DFT results

According to PET-MAD-S 1.6 (machine-learned potential), the beryllium cadmium zinc selenide Be$_{2}$CdZnSe$_{4}$ (Amm2, orthorhombic) (remark: without LO-TO splitting) has a highest Γ-point phonon frequency of 511 cm-1.
At the HSE06 level, ScNb$_{2}$Mn$_{3}$ intermetallic (P4/mmm, tetragonal) (remark: doubtful: the run may have ended in a false, metastable or unconverged electronic or spin state; without LO-TO splitting) shows a highest Γ-point phonon frequency of 295 cm-1.
At the PET-MAD-S 1.6+D3(BJ) (machine-learned potential) level, SiAsS (P-1) (remark: without LO-TO splitting) shows a highest Γ-point phonon frequency of 525 cm-1.
At the PBEsol level, InGa$_{2}$AsBi$_{2}$ (I$\bar{4}$m2, tetragonal) (remark: without LO-TO splitting) shows a highest Γ-point phonon frequency of 213 cm-1.
According to PET-MAD-S 1.6 (machine-learned potential), the cesium potassium mercury fluoride CsKHgF$_{6}$ (P3m1, trigonal) (remark: without LO-TO splitting) has a highest Γ-point phonon frequency of 471 cm-1.
At the SevenNet-l3i5 (machine-learned potential) level, the niobium boride Nb$_{2}$B (R3m, rhombohedral) (remark: without LO-TO splitting) shows a highest Γ-point phonon frequency of 482 cm-1.
According to SevenNet-0 (machine-learned potential), CoIn$_{2}$Cu intermetallic (P4/mmm, tetragonal) (remark: not the ground state; without LO-TO splitting) has a highest Γ-point phonon frequency of 175 cm-1.
According to SevenNet-l3i5 (machine-learned potential), CaPdAg$_{4}$ intermetallic (F$\bar{4}$3m, cubic) (remark: without LO-TO splitting) has a highest Γ-point phonon frequency of 236 cm-1.
According to MACE-MPA-0 (machine-learned potential), Mn$_{2}$CoSn intermetallic (F$\bar{4}$3m, cubic) ((111) biaxial strain, ε$_{∥}$ = +2%, ε$_{⊥}$ = 0) (remark: without LO-TO splitting) has a highest Γ-point phonon frequency of 197 cm-1.
At the r²SCAN level, Ga$_{4}$P$_{3}$As (R3m, rhombohedral) (remark: without LO-TO splitting) shows a highest Γ-point phonon frequency of 382 cm-1.
According to r²SCAN, the cesium gallium chloride Cs$_{2}$GaCl$_{5}$ (I4mm, tetragonal) (remark: without LO-TO splitting) has a highest Γ-point phonon frequency of 344 cm-1.
At the r²SCAN+rVV10 level, Sc$_{2}$GeSb$_{2}$Te$_{7}$ (P$\bar{3}$m1, trigonal) (biaxial ε$_{∥}$ = +1%, (0001) plane) (remark: without LO-TO splitting) shows a highest Γ-point phonon frequency of 236 cm-1.
According to PET-OMat-S (machine-learned potential), the scandium titanium zinc nitride Sc$_{2}$TiZnN (P4/mmm, tetragonal) (remark: without LO-TO splitting) has a highest Γ-point phonon frequency of 556 cm-1.
According to PET-OMat-S (machine-learned potential), LaAuNiZn intermetallic (R3m, rhombohedral) (remark: without LO-TO splitting) has a highest Γ-point phonon frequency of 189 cm-1.
According to PET-OMat-S (machine-learned potential), BaSr$_{7}$Pb$_{16}$ intermetallic (Pm, monoclinic) (remark: without LO-TO splitting) has a highest Γ-point phonon frequency of 120 cm-1.
At the PBEsol level, the indium gallium sulfide InGaS$_{2}$ (P2$_{1}$/m, monoclinic) ((010) biaxial strain, ε$_{∥}$ = +2.4%, ε$_{⊥}$ = 0) (remark: without LO-TO splitting) shows a highest Γ-point phonon frequency of 406 cm-1.
At the HSE06 level, CsHI$_{2}$ (I4/mcm, tetragonal) (remark: without LO-TO splitting) shows a highest Γ-point phonon frequency of 684 cm-1.
According to LDA, MgYSn2 (P4/mmm) (remark: without LO-TO splitting) has a highest Γ-point phonon frequency of 214 cm-1.
According to PBEsol, the strontium ruthenium aluminum oxide Sr$_{2}$RuAlO$_{6}$ (Fm$\bar{3}$m, cubic) (biaxial ε$_{∥}$ = +0.5%, (001) plane) (remark: not the ground state; without LO-TO splitting) has a highest Γ-point phonon frequency of 798 cm-1.
At the r²SCAN level, LaNiIn$_{3}$ intermetallic (I$\bar{4}$m2, tetragonal) (remark: without LO-TO splitting) shows a highest Γ-point phonon frequency of 188 cm-1.
At the HSE03+SOC level, the potassium lutetium niobium oxide KLu$_{2}$NbO$_{6}$ (R3, rhombohedral) (remark: without LO-TO splitting) shows a highest Γ-point phonon frequency of 710 cm-1.
At the PBEsol level, Ti5WCu2 (I4/mmm) (remark: without LO-TO splitting) shows a highest Γ-point phonon frequency of 262 cm-1.
At the PBEsol level, Rb2AsOF5 (I4mm) (-1% biaxial strain in the (110) plane) (remark: without LO-TO splitting) shows a highest Γ-point phonon frequency of 848 cm-1.
According to r²SCAN, LiTaIrAl intermetallic (F$\bar{4}$3m, cubic) (at a pressure of 8 GPa) (remark: without LO-TO splitting) has a highest Γ-point phonon frequency of 479 cm-1.
According to r²SCAN, the barium strontium arsenide Ba$_{2}$SrAs$_{2}$ (P$\bar{3}$m1, trigonal) (remark: without LO-TO splitting) has a highest Γ-point phonon frequency of 144 cm-1.
According to PET-OMAD-S (machine-learned potential), NbAl5 (Amm2) (remark: without LO-TO splitting) has a highest Γ-point phonon frequency of 368 cm-1.
According to LDA, ScZrRh2 (Fm-3m) (remark: without LO-TO splitting) has a highest Γ-point phonon frequency of 249 cm-1.
At the r²SCAN level, KSrBiBr6 (P312) (remark: without LO-TO splitting) shows a highest Γ-point phonon frequency of 155 cm-1.
According to HSE06, Zr2GaN (R-3m) (remark: without LO-TO splitting) has a highest Γ-point phonon frequency of 530 cm-1.
According to PBEsol, Co2Sn3Pb (Fmm2) (at 4 GPa) (remark: without LO-TO splitting) has a highest Γ-point phonon frequency of 232 cm-1.
According to HSE06, BaPt3P (P4mm) (remark: doubtful: it relaxed to a cell whose proportions differ from the given one's by over 8%; without LO-TO splitting) has a highest Γ-point phonon frequency of 351 cm-1.
According to PET-OMAD-S (machine-learned potential), LuCN$_{2}$F (Cmcm, orthorhombic) (remark: doubtful: it relaxed to a cell whose proportions differ from the given one's by over 8%; without LO-TO splitting) has a highest Γ-point phonon frequency of 2082 cm-1.